orthorhombic titanium disilicide (TiSi2) (Cmcm, No. 63), substrate-free layer, 1.78 nm thick, parallel to the (001) plane, 10 atomic layers; r²SCAN; relaxed interlayer spacing d_1,2 (layers numbered from the top): 1.755 angstrom; relaxed interlayer spacing d_2,3 (layers numbered from the top): 1.807 angstrom; relaxed interlayer spacing d_3,4 (layers numbered from the top): 1.781 angstrom